According to SOGGA, Bi2Sn3As6 [Cm] has a density of states within about 0.4 eV of the Fermi level of 0.300 states/eV per atom. At the HSE06+D3(BJ) level, an As substitutional on Te (As<sub>Te</sub>) (site 2 of 4) in W<sub>3</sub>VS<sub>4</sub>Te<sub>4</sub> [P3m1] (1 in 16) shows a density of states within about 0.4 eV of the Fermi level of 0.101 states/eV per atom, a spin polarisation near the Fermi level of -53.29 %, a net spin moment of the cell of 4.851 μB and a largest spin moment on one atom of 1.406 μB.